crystal	symmetry	method	formation energy [eV per atom]
Ba2TiTaO6	#225	GGA-PBEsol	-3.15